Calculated properties

r²SCAN+SOC gives the (101̄0) surface plane of scandium palladium phosphide ScPdP [P6̄2m] (22.6 Å film) an electronic density of states near the Fermi level (within about 0.2 eV) of 0.364 states/eV per atom. DFT-PBEsol gives the francium chromium selenide FrCrSe₂ [R3̄m] a bulk modulus K of 48 GPa. DFT-r2SCAN predicts that the (001) surface plane of CoPS (cobalt phosphosulphide) [P2₁/c] (13.3 Å film) has an ionisation energy of 5.17 eV. HISS predicts that a (100) film of GdVO₄ (gadolinium orthovanadate) (about 7 Å thick, with S for the outermost O) has an ionisation energy of 7.26 eV.